First-principles data

| Compound | Symmetry | System | experiment | Method | Remark | Result |
|---|---|---|---|---|---|---|
| Pr2NiO3F2 | Cccm, no. 66 | - | - | r²SCAN+U | 4f moments left out | magnetic moment 0.00 μB/atom |
| YHfTaO6 | Pc, no. 7 | - | - | DFT (r2SCAN) | - | theoretical density 8.40 g/cm³; cohesive energy E_c 7.55 eV/atom |
| Mn4Co2GaSi | C2, no. 5 | - | - | DFT (r2SCAN) | - | mean atomic volume 12.8 Å³ per atom |
| BaMg2P2 | P-3m1, no. 164 | - | - | rev-vdW-DF2 | - | magnetic moment 0.00 μB/atom |
| KCu2P | P4/nmm, no. 129 | - | - | HSEsol | - | formation energy from the elements -0.32 eV/atom |
| MgMn2Co | P4/mmm, no. 123 | - | - | DFT (PBE) | - | magnetic moment 1.83 μB/atom |
| CsTlCd2Br6 | Fm-3m, no. 225 | - | - | HSEsol | - | computed energy gap 1.85 eV |
| K4O(CO3) | C2/m | - | - | DFT (r2SCAN) | - | mean atomic volume 18.6 Å³ per atom |
| Mn4FeIr | P4/nmm, no. 129 | - | - | DFT (r2SCAN) | - | mean atomic volume 13.7 Å³ per atom |
| Rb2BaPb | Fm-3m | - | - | r²SCAN+rVV10 | - | magnetic moment 0.00 μB/atom |
| BaLaTl2 | Fm-3m, no. 225 | - | - | r²SCAN+rVV10 | - | formation energy from the elements -0.47 eV/atom |
| NiVF8 | C2/m, no. 12 | - | - | r²SCAN+U | - | theoretical density 3.59 g/cm³; energy relative to competing phases 110 meV atom⁻¹ |
| CsCuCl2 | Cmcm, no. 63 | - | - | DFT (r2SCAN) | - | formation energy from the elements -1.42 eV/atom |
| Na3Tl2OsO6 | C2/m, no. 12 | - | - | DFT (r2SCAN) | - | formation energy from the elements -1.30 eV/atom |
| Cr2SnO8 | C2/m, no. 12 | - | Cr2SnO8 (phase not stated): density = 4.009 g/cm³ (powder, 289 K) | r²SCAN+U | - | theoretical density 3.71 g/cm³; energy relative to competing phases 39 meV atom⁻¹ |
| KF3 | Im-3, no. 204 | NSP calculation | - | DFT (PBE) | - | theoretical density 1.78 g/cm³; cohesive energy E_c 2.24 eV/atom; DOS at the Fermi level 3.29 per eV per atom |